Computed values

Crystal	System	Method	Remark	P_min (q = +2, EF at VBM), lowest principal value of the elastic dipole tensor Pij (P > 0 for expansion) [eV]	Elastic dipole tensor, middle principal component, q = +2, EF at VBM, positive if the defect expands the lattice [eV]	Highest principal component of the elastic dipole tensor, P_max (charge state +2, Fermi level at the valence band maximum, positive for expansion of the host) [eV]
wurtzite GaN	molybdenum interstitial (Mo_i), at the lowest point of the migration energy curve	r²SCAN	a rival form or path lies close; the supercell may bias an open shell's anisotropy; not checked against measurements	16.9	23.6	29.2